First-principles data

According to r2SCAN+rVV10, a surface O atom (bonded to 2 Zr, and to Al of the adsorbate; level with the adsorbate-free surface's top heavy atom) beside intact adsorbed AlEt3 on bare monoclinic ZrO2(-111) (coverage 0.75 per nm²) has a d_min(O–Zr) of 2.04 Å, a longest O–Zr bond length of 2.12 Å and an interatomic distance of the O-Al bond (substrate to adsorbate) of 1.79 Å.